{"formula": "β-Ga₂O₃", "case": "Li-N pair (LiGa–NO), charge +2, spin 1/2, on the Ga site with 4 O at a mean 1.84 Å and the O site with 3 Ga at a mean 1.87 Å, about C1 symmetry, nucleus: Ga with 4 O at 1.83 to 1.88 Å, 5.49 Å from the atom with the most spin", "xc": "PBEsol on HSE06 geometries", "remark": "the isotropic part lacks core polarization", "isotropic ⁶⁹Ga hyperfine coupling a [MHz]": 12.8, "axial ⁶⁹Ga hyperfine coupling b (A∥ = a + 2b) [MHz]": 0.71}
{"formula": "wurtzite GaN", "sg": "P63mc", "case": "Sn on Ga's site next to a vacancy of Ga, charge +1, spin 3/2, about Cs symmetry, nucleus: Ga with 4 N at 1.93 to 1.95 Å, 3.91 Å from the atom with the most spin", "xc": "r²SCAN on HSE06 geometries", "remark": "the ground state is unsure; the isotropic part lacks core polarization; in a test radical the isotropic part was over 25% off the all-electron value", "isotropic ⁶⁹Ga hyperfine coupling a [MHz]": -33.2, "axial ⁶⁹Ga hyperfine coupling b (A∥ = a + 2b) [MHz]": 1.00}
{"formula": "cubic GaAs", "case": "Ga-Ga pair (GaAs–GaAs), charge -1, spin 1/2, about C1 symmetry, nucleus: Ga with 4 As at 2.44 to 2.46 Å, 6.13 Å from the atom with the most spin", "xc": "HSE", "remark": "sensitive to the k-mesh; the isotropic part lacks core polarization", "isotropic ⁶⁹Ga hyperfine coupling a [MHz]": 48.3, "axial ⁶⁹Ga hyperfine coupling b (A∥ = a + 2b) [MHz]": 10.0}